Computed values

Q: What does ωB97M-V//r2SCAN+rVV10 give for tris(cyclopentadienyl)lanthanum adsorbed on a full inhibitor layer of butanethiol (bound by BuSH + OH* → C4H9S* + H2O; 3.3 per nm²), less one molecule per cell, on amorphous HfO2 film surface with an areal OH density of 6.7/nm² (1.19 nm² cell) (remark: not checked against measurements; one patch of a glass that a learned potential made)?
A: The adsorption energy of the intact molecule, negative when bound is -1.65 eV.

Q: What does rev-vdW-DF2//r2SCAN+rVV10 give for HfCl4 adsorbed on a full inhibitor layer of isopropanol (bound by iPrOH → C3H7O* + ½ H2; 3.4 per nm²), less one molecule per cell, on bare Cu(111) surface (1.48 nm² cell) (remark: not checked against measurements)?
A: The adsorption energy of the intact molecule, negative when bound is -0.64 eV.

Task: estimate the optB88-vdW//r2SCAN+rVV10 result for tricarbonyl(trimethylenemethane)ruthenium adsorbed on a full inhibitor layer of (dimethylamino)trimethylsilane (bound by SiMe3(NMe2) + H* → SiC3H9* + C2H7N; 2.5 per nm²), less one molecule per cell, on α-cristobalite SiO2(101) surface with a single-silanol density of 4.9 nm⁻² (1.63 nm² cell) (remark: not checked against measurements).
Answer: adsorption energy of the intact molecule, negative when bound -0.95 eV

Q: What does HSE06-D3(BJ)//r2SCAN+rVV10 give for bis(ethylcyclopentadienyl)ruthenium adsorbed on a full inhibitor layer of butanethiol (bound by BuSH + OH* → C4H9S* + H2O; 5.8 per nm²) on hydroxylated hexagonal La2O3(0001) (10.0 OH/nm²) (1.20 nm² cell) (remark: not checked against measurements; crowded by its periodic images; the slab has a lower form; the surface has many forms, and lower ones may exist)?
A: The adsorption energy of the intact molecule, negative when bound is -0.56 eV.

Q: What does optB88-vdW//r2SCAN+rVV10 give for H2O adsorbed on a full inhibitor layer of isopropanol (bound by iPrOH → C3H7O* + ½ H2; 4.0 per nm²) on bare W(110) surface (1.48 nm² cell) (remark: r2SCAN+rVV10 missed its lab check on layers' densities and losses; includes a rearrangement of the surface)?
A: The adsorption energy of the intact molecule, negative when bound is -0.47 eV.

Task: estimate the r2SCAN+rVV10 result for MoCl5 adsorbed on a full inhibitor layer of (dimethylamino)trimethylsilane (bound by SiMe3(NMe2) → SiC5H14N* + ½ H2; 2.2 per nm²), less one molecule per cell, on bare Ru(10-10) surface (0.92 nm² cell) (remark: not checked against measurements; r2SCAN+rVV10's magnetism here may be an artefact; the inhibitors move aside, over an unknown barrier).
Answer: adsorption energy of the intact molecule, negative when bound -6.35 eV

Q: What does r2SCAN+rVV10 give for MoCl5 adsorbed on a full inhibitor layer of (dimethylamino)dimethyl(3,3,3-trifluoropropyl)silane (bound by SiMe2(C2H4CF3)(NMe2) + H* → SiC5H10F3* + C2H7N; 1.8 per nm²), less one molecule per cell, on amorphous Al2O3 film surface with an areal OH density of 7.2/nm² (1.11 nm² cell) (remark: not checked against measurements; one patch of a glass that a learned potential made; the slab has a lower form)?
A: The adsorption energy of the intact molecule, negative when bound is -2.17 eV.

Q: What does rev-vdW-DF2//r2SCAN+rVV10 give for triisobutylaluminium adsorbed on a full inhibitor layer of aniline (bound by aniline → C6H6N* + ½ H2; 2.6 per nm²), less one molecule per cell, on bare Mo(110) surface (1.54 nm² cell) (remark: not checked against measurements)?
A: The adsorption energy of the intact molecule, negative when bound is -1.59 eV.

Task: estimate the RPBE//r2SCAN+rVV10 result for H2 adsorbed on a full inhibitor layer of 1-hexyne (bound by BuCCH → C6H9* + ½ H2; 5.6 per nm²) on TiN (100), bare (1.78 nm² cell) (remark: r2SCAN+rVV10 missed its lab check on layers' densities and losses).
Answer: adsorption energy of the intact molecule, negative when bound 0.06 eV

Q: What does r2SCAN+rVV10 give for MoOCl4 adsorbed on Ge(100) (2×1) reconstructed surface with every dimer atom capped by one H (1.28 nm² cell) (remark: not checked against measurements; an electron probably moves on adsorption)?
A: The adsorption energy of the intact molecule, negative when bound is -0.98 eV.

Q: What does rev-vdW-DF2//r2SCAN+rVV10 give for MoCl5 adsorbed on β-Si3N4(0001) with 6.0 Cl and 6.0 NH per nm² (1.50 nm² cell) (remark: not checked against measurements)?
A: The adsorption energy of the intact molecule, negative when bound is -0.34 eV.

Task: estimate the optB88-vdW//r2SCAN+rVV10 result for bis(ethylbenzene)molybdenum adsorbed on amorphous MoO3 with 4.1 OH/nm² (model of the native oxide on Mo) (1.46 nm² cell) (remark: not checked against measurements; one patch of a glass that a learned potential made).
Answer: adsorption energy of the intact molecule, negative when bound -2.80 eV